Computed values

La2Cu2O5 [P4_2/m] by r2SCAN → density 6.59 g/cm³, energy above competing phases 25 meV/atom, cohesive energy 5.70 eV/atom
Ce3PaSc2 [I4_1/amd], no spin by r2SCAN → density 8.00 g/cm³, cohesive energy 4.26 eV/atom, states at Fermi level 2.906 per eV per atom